A (10-11)-oriented surface of Ca-Mg-Y compound Ca₃Mg₄Y₂ [P-3m1, no. 164] (12.9 Å thick) was studied in r2SCAN+SOC, where its E_vac − EF equals 3.06 eV.
Within hybrid DFT (HSE06), a (110) surface slab of Y-Ni-In compound Y₂NiIn (with a thickness of about 7 Å, orientation given in the ordered crystal's own axes) is found to have an E_vac − EF of 3.40 eV.
The (010) surface of Nb3WMo2 [Cm] (9.6 Å film) was studied in DFT (PBEsol), where its E_vac − EF equals 4.02 eV.
Within DFT (PBEsol), a (110)-oriented surface of Sr-Pd-Zn compound Sr₂Pd₂Zn₃ [C2/m, no. 12] (11.4 Å thick) is found to have an E_vac − EF of 2.81 eV.
Within DFT (r2SCAN), a (100)-oriented surface of yttrium iridium phosphide (YIr₂P₂) [P4/nmm, no. 129] (4.1 Å thick) is found to have an E_vac − EF of 4.35 eV.
The (010) surface of Pd2Au3Sn2 [C2/m] (8.7 Å film) was studied in DFT (PBEsol), where its E_vac − EF equals 4.69 eV.
A (100) film of Co3PtNi2 (about 11 Å thick (on the ordered crystal's own axes), with Cu for the outermost Ni) was studied in DFT (r2SCAN), where its E_vac − EF equals 4.41 eV.
Within hybrid DFT (HSE06), a (001)-oriented surface of Au-Ga compound Au₂Ga₅ [C2/c, no. 15] (4.9 Å thick) is found to have an E_vac − EF of 4.40 eV.
Within DFT (r2SCAN), a (11-20)-oriented surface of scandium hafnium nitride (ScHfN₂) [R-3m, no. 166] (9.5 Å thick) is found to have an E_vac − EF of 2.82 eV.
Within DFT (PBEsol), a (110) surface slab of platinum germanide (PtGe₂) (thickness ~11 Å, Ir replacing the outermost Pt atoms) is found to have an E_vac − EF of 4.74 eV.
Heusler TiNi₂Ga(110) [Fm-3m, no. 225] (8.2 Å thick) was studied in DFT (r2SCAN), where its E_vac − EF equals 4.31 eV.
Within DFT (PBEsol), a (010)-oriented surface of lanthanum ruthenium iron silicide (La₂RuFeSi₄) [Amm2, no. 38] (4.2 Å thick) is found to have an E_vac − EF of 3.71 eV.
Within hybrid DFT (HSE06), a (001)-oriented surface of palladium copper germanide (Pd₈CuGe₂) [Immm, no. 71] (5.7 Å thick) is found to have an E_vac − EF of 5.12 eV.
The (10-10) surface of Cu2SnBi [P-3m1] (11.0 Å film) was studied in DFT (PBEsol), where its E_vac − EF equals 4.26 eV.
Ta₂Ni₂GeSi(010) [Pmc2₁, no. 26] (21.2 Å thick) was studied in hybrid DFT (HSE06), where its E_vac − EF equals 4.32 eV.
A (010)-oriented surface of Pd-Au compound Pd₄Au₃ [Immm, no. 71] (9.9 Å thick) was studied in hybrid DFT (HSE06), where its E_vac − EF equals 5.17 eV.